Simulation summary

| Formula | Symmetry | Method | Result |
|---|---|---|---|
| LuThO$_{2}$N | P3m1 | HSE06 | E$_{f}$ -2.90 eV/atom |
| CsBiSe$_{2}$ | R$\bar{3}$m | HSE06 | calculated direct band gap 2.05 eV |
| Mg3Co5Ni4B6 | P2 | r2SCAN | theoretical density 6.34 g/cm3; energy relative to the most stable decomposition products 4 meV atom⁻¹; atomisation energy per atom 4.99 eV/atom; electronic DOS g(E$_{F}$) 0.55 per eV per atom |
| YNiAl4 | Cmcm | r2SCAN | V/N 17.0 Å³ per atom |
| BeGeN$_{2}$ | P4$_{1}$2$_{1}$2 | r2SCAN | theoretical density 4.75 g/cm3; energy relative to the most stable decomposition products 49 meV atom⁻¹; atomisation energy per atom 5.03 eV/atom |
| Ba$_{4}$XeF$_{14}$ | I4/m | HSE06 | V/N 15.5 Å³ per atom |
| Li2FeO3 | C2/m | r2SCAN+U | net magnetic moment μ 0.33 μB/atom |
| D022-TiGa$_{3}$ | - | PBE | E$_{f}$ -0.37 eV/atom |